Computed values

cubic ordered ZnSe0.75S0.25 (P-43m); PBEsol; incompressibility: 68 GPa
tetragonal CrTa8 (I4/mmm); r2SCAN; incompressibility: 206 GPa
trigonal CrNaTe2 (P-3m1); PET-OMat-S (machine-learned potential); incompressibility: 37 GPa
tetragonal ordered MgSe0.8Te0.2 (I4/mmm); MACE-MPA-0 (machine-learned potential); incompressibility: 57 GPa
orthorhombic LiNOSn (Pmmn), on the lattice of LiTiNO; PET-OMAD-S (machine-learned potential); incompressibility: 219 GPa
orthorhombic AsBa4I5 (Immm); SOGGA; incompressibility: 17 GPa
cubic KRbSeZn (F-43m); PBEsol; incompressibility: 17 GPa
tetragonal As4HgMgPb2 (I-4), on the lattice of MgHgSn2As4; PBEsol; incompressibility: 60 GPa
YTiGe (P4/nmm); MACE-MPA-0 (machine-learned potential); incompressibility: 83 GPa
tetragonal AlCrGa2Rh4 (P4/mmm); PBEsol; incompressibility: 216 GPa
SnNi3 (I4/mmm); PET-OMat-S (machine-learned potential); incompressibility: 160 GPa
orthorhombic Co3Fe2MnNi2 (Cmmm); PBEsol (remark: not the ground state); incompressibility: 205 GPa
tetragonal Al5Co2Ti (I4/mmm); MACE-MPA-0 (machine-learned potential); incompressibility: 126 GPa
orthorhombic Cu2K2STe (Amm2); PET-OMAD-S (machine-learned potential); incompressibility: 17 GPa
tetragonal CCoMn2Zn (P4/mmm); PBEsol; incompressibility: 203 GPa
trigonal BrLaNiO6 (P312), on the lattice of LaNiO6I; HISS; incompressibility: 109 GPa